Formula  Symmetry  System  Functional  Remark  Result
baddeleyite-type NbNO (001) surface  P2_1/c, monoclinic  10.2 Å thick layer  PBEsol  -  surface energy 1.63 J/m^2
ScAl2P3 (11-20) surface  P-6m2, hexagonal  5.4 Å thick layer  PBE  -  surface energy 1.04 J/m^2
In2VPO8  Amm2, orthorhombic  -  PBEsol  -  electron effective mass 0.52 m₀
TiNb2Al9  C2/m  (100) surface, 13.6 Å film  r²SCAN+rVV10  doubtful: it includes the strain energy of another functional's geometry  surface energy 2.00 J/m^2
TiAl2 (001) surface  Cmcm, orthorhombic  7.5 Å thick layer  r2SCAN  -  near-Fermi-level density of states (DOS, window half-width ≈ 0.2 eV) 0.703 states/eV per atom
Y3Sc2InN6  Cm, monoclinic  -  LDA  doubtful: it includes the strain energy of another functional's geometry  ΔH_mix relative to Sc5InN6 (C2/m) and Y5InN6 (C2/m) 43.34 meV atom⁻¹
Pb6SeTe5  P2/m, monoclinic  point defect S_Te (site 1 of 3), 1 in every 10 substituted  HSE06@PBE  -  calculated widest gap in the density of states around EF 0.714 eV; calculated E_LUMO − E_HOMO 0.714 eV
YSc2Al3N6  Cm, monoclinic  neutral point defect V_Al (6-fold site), 24-atom host supercell, chemical potentials taken from the elemental phases  PET-OMat-S+D3(BJ) (machine-learned potential)  -  defect formation enthalpy ΔHf 6.86 eV
LiSc2Ga2  P4/mbm, tetragonal  point defect Y_Sc, 1 in every 12 substituted  rev-vdW-DF2  doubtful: it includes the strain energy of another functional's geometry  substitution energy E_sub -0.03 eV
ordered AlP0.5As0.25Sb0.25 (010) surface  Cm, monoclinic  10.1 Å thick layer  PBE+D3(BJ)  -  valence band maximum below the vacuum level 5.23 eV
ordered Ge0.5SiSn0.5C  P3m1, trigonal  point defect N_C (next to 4 Si), 1 in every 8 substituted  PET-OMat-S (machine-learned potential)  -  substitution energy E_sub -1.10 eV
LaLu2YO6  Pm, monoclinic  -  r2SCAN  doubtful: it includes the strain energy of another functional's geometry  ΔH_mix relative to La3YO6 (Pm) and Lu3YO6 (Pm) 27.00 meV atom⁻¹
ordered PbTe0.25S0.25Se0.5  P4mm, tetragonal  -  r2SCAN  -  calculated minimum direct energy gap 0.536 eV
R8 elemental silicon (10-11) surface  -  H-terminated 5.8 Å slab  LDA  -  electron affinity χ 3.58 eV
Nb4W8TaMo  Amm2, orthorhombic  -  PET-OMat-S (machine-learned potential)  -  formation enthalpy -0.05 eV atom⁻¹
hafnium(IV) sulfide  -  nanosheet  HSE06  -  calculated widest gap in the density of states around EF 2.126 eV; calculated E_LUMO − E_HOMO 2.126 eV